fluorinated monoclinic HfO$_{2}$(001) surface with 7.6 bridging F atoms per nm², surface Hf atom (bonded to 4 O and 2 F, and to N of the adsorbate; 0.9 Å below the adsorbate-free surface's top heavy atom) beside reacted trisilylamine (split into H6NSi2 (on Hf) and SiH3 (on O)), coverage = 0.95/nm2 / PBEsol ΔSCF on r2SCAN+rVV10 geometries (remark: its lab check passed, but had no case like this; one of several forms of this termination; the surface is metastable, as it has a lower form; other products may be lower; less sure for a transition metal in a compound) / core-level Hf 4f7/2 binding-energy shift (relative to the substrate's own line) 0.24 eV